Computed values

[HSE06+BSE] tin selenide SnSe5 (C2/m), ultrathin sheet, 1-layer: binding energy E_bind of the lowest momentum-direct exciton = 0.393 eV
[G0W0+BSE] Li2SiF6 (lithium hexafluorosilicate) (P321): binding energy E_bind of the lowest momentum-direct exciton = 2.302 eV, EX (lowest bright state) = 11.70 eV, n at 589 nm including e–h interaction = 1.367
[HSE06+BSE] PbO (lead(II) oxide) (Pnma), ultrathin sheet, 1-layer: binding energy E_bind of the lowest momentum-direct exciton = 0.805 eV, EX (lowest bright state) = 2.651 eV
[HSE06+BSE] YHBrI (P63mc), ultrathin sheet, 1-layer: binding energy E_bind of the lowest momentum-direct exciton = 1.083 eV, EX (lowest bright state) = 3.363 eV